First-principles data

thermal ALD of Ni2Si on Ni-terminated δ-Ni2Si(100) (axes b < a < c) from Ni(iPr-amd)2, then SiH4, then H2 (doses: 10 Pa for 2 s then 100 Pa for 10 s then 100 Pa for 10 s, with 5 s purges, iPr-amd: N,N'-diisopropylacetamidinate) was studied in a mean-field microkinetic model on rev-vdW-DF2 (worse than guessing on published processes) (remark: this model missed its lab check; growth from the precursor alone may be false; the model has no sink for the precursor's carbon, so any that stays limits growth; saturation is unsure, as dense layers rebuild the surface; by-products leave only because the model's crowding weakens their binding; unlimited, CVD-like growth from an endless supply of gas, off the film's composition, with solid C favoured; the amount may depend on the film's assumed reach), where its net Ni atom uptake per ALD cycle at 100 °C equals 48 atoms/nm², its net Si atom uptake per ALD cycle at 100 °C equals 97 atoms/nm², its net Ni atom uptake per ALD cycle at 200 °C equals 32 atoms/nm² and its net Si atom uptake per ALD cycle at 200 °C equals 64 atoms/nm².
thermal ALD of NiSi on Ni/Si-terminated NiSi(111) from Ni(PF3)4, then Si2Cl6, then H2 (doses: 10 Pa for 2 s then 100 Pa for 10 s then 100 Pa for 10 s, with 5 s purges) was studied in a mean-field microkinetic model on optB88-vdW//rev-vdW-DF2 (worse than guessing on published processes) (remark: this model missed its lab check; no growth of NiSi; that may be false, as this functional puts deposition too far uphill; not yet steady), where its net Ni atom uptake per ALD cycle at 400 °C equals 0.00 atoms/nm² and its net Si atom uptake per ALD cycle at 400 °C equals 0.00 atoms/nm².
Within a mean-field microkinetic model on RPBE//rev-vdW-DF2 (worse than guessing on published processes), the Ni(acac)2/Si3H8 thermal ALD process for NiSi2 on Si-terminated NiSi2(111) (doses: 10 Pa for 2 s then 100 Pa for 10 s, with 5 s purges, acac: acetylacetonate) (remark: this model missed its lab check; the model has no sink for the precursor's carbon, so any that stays limits growth; saturation is unsure, as dense layers rebuild the surface; no growth of NiSi2; that may be false, as this functional puts deposition too far uphill) is found to have a net Ni atom uptake per ALD cycle at 400 °C of 0.00 atoms/nm² and a net Si atom uptake per ALD cycle at 400 °C of 0.00 atoms/nm².